Simulation summary

Crystal; Case; Method; Remark; Mo 3d5/2 core-level binding energy (CLBE, Fermi-level reference, aligned to one measured peak) [eV]; ΔEB(Mo 3d5/2) relative to the substrate line [eV]
Mo(110), with half a layer of O in threefold hollows (2×1); "surface Mo atom (bonded to 2 O and 10 Mo, and to O of the adsorbate; 1.1 Å below the adsorbate-free surface's top heavy atom; Mo-O 2.04 to 2.07 Å, Mo-Mo 2.60 to 3.16 Å, Mo-adsorbate O 2.34 Å; one of 2 alike) beside reacted hexafluoroacetylacetone (enol) (split into C5HF6O2 (on Mo) and H (on O)), coverage 0.89 per nm²"; RPBE ΔSCF on r²SCAN+rVV10 geometries; "its lab check passed, but had no case like this; other products may be lower"; 228.24; 0.34